[ωB97X-D3(BJ)] an intermediate of the gas-phase ligand exchange ScCl3 + In(CH3)3 → Sc(CH3)Cl2 + In(CH3)2Cl, singlet, with both the old and the new bonds: d(Sc–Cl) for the bond broken by the reaction = 2.38 Å, MBO of the Sc–Cl bond that breaks in the reaction = 0.79, d(In–C) for the bond broken by the reaction = 2.33 Å, MBO of the In–C bond that breaks in the reaction = 0.42, r_Sc–C (bond formed during the reaction) = 2.26 Å, Sc-C Mayer bond order (bond formed by the reaction) = 0.69
[ωB97X-D3(BJ)] the reactant complex of the gas-phase ligand exchange ScH2Cl + SiH4 → ScH3 + SiH3Cl, singlet: d(Sc–Cl) for the bond broken by the reaction = 2.30 Å, MBO of the Sc–Cl bond that breaks in the reaction = 1.01, d(Si–H) for the bond broken by the reaction = 1.51 Å, MBO of the Si–H bond that breaks in the reaction = 0.78, r_Sc–H (bond formed during the reaction) = 2.21 Å, Sc-H Mayer bond order (bond formed by the reaction) = 0.17